Computed values

At the PBEsol0 level, C11H15AgCl2N2O2 (space group P1) shows a calculated band-gap energy of 2.30 eV.

At the r²SCAN level, Ba₂FePtO₆ (space group #225) (+0.8% biaxial strain in the (110) plane) shows a net magnetization of 0.60 μB/atom.